DFT results

Within ωB97X-D3(BJ), gaseous Si2H3⁻ (singlet, anion of: disilenyl radical) is found to have a Hirshfeld charge summed over the atoms of the SiH moiety of -0.56 e and a Hirshfeld charge summed over the atoms of the SiH2 moiety of -0.44 e.